Calculated properties

| Compound | Symmetry | System | Theory | ΔE_sub [eV] |
|---|---|---|---|---|
| KCu₂NbSe₄ | No. 6 | tellurium substitutional on selenium (TeSe) (next to 1 Cu and 1 Nb), 1 in 16 | r2SCAN meta-GGA | 0.65 |
| Rh₃NiZn₄ | No. 123 | palladium substitutional on nickel (PdNi), 1 in 4 | PET-OMat-S (machine-learned potential) | -0.59 |